With a mean-field microkinetic model on rev-vdW-DF2 (worse than guessing on published processes), we obtain for thermal ALD of Ru on Ru(0001) from Ru(C6H6)(chd), then HCOOH (doses: 10 Pa for 2 s then 100 Pa for 10 s, with 5 s purges, chd: 1,3-cyclohexadiene) (remark: this model missed its lab check; the model has no sink for the precursor's carbon, so any that stays limits growth; no sign that the precursor is stable; rests on which adsorbates are assumed to crowd each other; the precursor may go on decomposing, so the real window may end far lower; the film may be impure; near this end, growth that counts as self-limited may still rise with the dose) a highest temperature of the ALD window, scanned from 50 to 400 °C of 400 °C.

With a mean-field microkinetic model on r²SCAN+rVV10//rev-vdW-DF2 (worse than guessing on published processes), we obtain for thermal ALD cycle [RhCl(CO)2]2/purge/O2/purge/NH3/purge for Rh growth on Rh(111) (doses: 10 Pa for 2 s then 100 Pa for 10 s then 100 Pa for 10 s, with 5 s purges) (remark: this model missed its lab check; depends on steps whose barriers are unknown; the model has no sink for the precursor's carbon, so any that stays limits growth; no sign that the precursor is stable; the slab's lower magnetic state isn't used) a highest temperature of the ALD window, scanned from 50 to 400 °C of 325 °C.

Calculations on (EtCp)Ir(CO)₂-based thermal ALD growth of Ir on the Ir(111) substrate with NH3 and then H2 as reactants (doses: 10 Pa for 2 s then 100 Pa for 10 s then 100 Pa for 10 s, with 5 s purges) with a mean-field microkinetic model on rev-vdW-DF2 (worse than guessing on published processes) (remark: this model missed its lab check; the precursor already loosens a ligand as it lands; the model has no sink for the precursor's carbon, so any that stays limits growth; no sign that the precursor is stable; rests on which adsorbates are assumed to crowd each other; the precursor may go on decomposing, so the real window may end far lower; the film may be impure; near this end, growth that counts as self-limited may still rise with the dose) yield a highest temperature of the ALD window, scanned from 50 to 400 °C of 400 °C.